DFT results

formula  space group  method  result
Lu$_2$Co$_3$OsSi$_4$  P$\bar{4}$m2  DFT-r2SCAN  largest local moment 0.59 μ_B; volume magnetization μ$_{0M}$ 0.00 T; Fermi-level spin polarization magnitude 0.0 %; min(E$_{non}$-FM) − E$_{FM}$ -6 meV per magnetic atom
TlAuS$_2$  P2/c  r2SCAN+rVV10  net spin moment 0.00 μB per atom